DFT results

Task: estimate the DFT (r2SCAN) result for Pt6ZrHo [P4/mmm] (remark: 4f moments left out).
Answer: magnetization M 0.0 Bohr magnetons per atom

Q: What does r2SCAN+rVV10 give for Ru15CdC64O64 [C2/m]?
A: The magnetization M is 0.0 Bohr magnetons per atom.

Q: What does band alignment in G0W0 (on r2SCAN's bands) give for the (110) surface of CdSiP2 [I-42d] (against: GaP)?
A: The ionization energy (G0W0) is 6.20 eV, the EA (G0W0) is 4.11 eV, the conduction-band discontinuity ΔEC with respect to GaP (one-shot GW) is -0.35 eV, the G0W0 valence band offset (hole barrier) from GaP is 0.04 eV and the minimum carrier injection barrier from GaP in G0W0 is -0.35 eV.

Q: What does r2SCAN+rVV10 give for MgPd6Sn [P4/mmm]?
A: The formation energy is -0.5 eV per atom.

Q: What does r2SCAN+rVV10 give for the (11-20) surface of Mg3TeO6 [R-3] (atoms: as cut)?
A: The ionisation energy I at the semilocal level is 4.33 eV and the electron affinity χ from a semilocal functional is 0.26 eV.

Q: What does the study of doping limits (r2SCAN+rVV10, against HSE06's band edges) give for Cd2HgMgS4 [I-42m]?
A: The n-type dopability limit below the conduction-band minimum (CBM) is -0.16 eV, the p-type pinning energy relative to the VBM is 0.31 eV and the min(n-type doping limit below CBM, p-type doping limit above VBM) is -0.16 eV.

Task: estimate the DFT (r2SCAN) result for the (10-11) surface of LiSrP [P63/mmc].
Answer: ionization energy 2.6 eV

Q: What does DFT (r2SCAN) give for Pt4La4Sr [Pnma]?
A: The area-weighted mean surface energy from the Wulff construction is 0.832 J/m², the Wulff area ratio A_{hkl}/A_total for the dominant form is 21 %, the equilibrium crystal shape (ECS) flatness is 1.03, the elongation of the Wulff polyhedron is 1, the sphericity of the Wulff shape is 0.97 and the 5 nm particle formation energy is -0.914 eV per atom.